Calculated properties

r²SCAN + a Boltzmann size-effect model gives Ta3B4 (space group Immm) ((001) single crystal, transport along [100], fully diffuse surface scattering (p = 0)) (remark: not checked against measurements; its bulk resistivity comes from a calculation that missed its lab check) a thin-film resistivity at 295 K and 5 nm thickness of 13.2 μΩ·cm, a thin-film resistivity at 295 K and 10 nm thickness of 10.6 μΩ·cm and a thin-film resistivity at 295 K and 20 nm thickness of 9.08 μΩ·cm.
PBEsol + a Boltzmann size-effect model gives Sn4AuNi2 (space group R-3m) (single-crystalline, specularity parameter p = 0, average over crystal orientations) (remark: not checked against measurements; its bulk resistivity comes from a calculation that missed its lab check) a thin-film resistivity at 295 K and 5 nm thickness of 26.0 μΩ·cm, a thin-film resistivity at 295 K and 10 nm thickness of 19.1 μΩ·cm, a thin-film resistivity at 295 K and 20 nm thickness of 15.3 μΩ·cm and a thin-film resistivity at 295 K and 50 nm thickness of 13.0 μΩ·cm.
r²SCAN + a Boltzmann size-effect model gives InNi2Lu2 (space group Cmmm) (top-surface normal (011), J in the surface plane, J ⊥ [100], single crystal, p = 0, b > a setting) (remark: not checked against measurements; its bulk resistivity comes from a calculation that missed its lab check) a thin-film resistivity at 295 K and 5 nm thickness of 56.6 μΩ·cm, a thin-film resistivity at 295 K and 10 nm thickness of 45.1 μΩ·cm and a thin-film resistivity at 295 K and 20 nm thickness of 38.9 μΩ·cm.